Computed values

Compound & Case & Functional & Remark & NQCC C_Q for ¹⁷O [MHz] & Electric field gradient asymmetry parameter \\
\hline
a-InGaZnO4 (cooling rate 270 K/ps) & O atom (bonded to 1 In, 1 Ga and 1 Zn; 4.00 Å from the defect) at an O vacancy (charge 0; the missing O was bonded to 2 In and 2 Zn; nearest metals Zn at 1.7 Å, In at 1.9 Å, In at 2.1 Å, Zn at 2.6 Å and Zn at 3.2 Å) & r²SCAN & such values missed their lab check; a learned potential made the glass & 4.79 & 0.40 \\